| crystal | theory | total magnetic moment per atom [μ_B/atom] |
|---|---|---|
| TiLiSi₂O₆ pyroxene | OFR2 | 0.10 |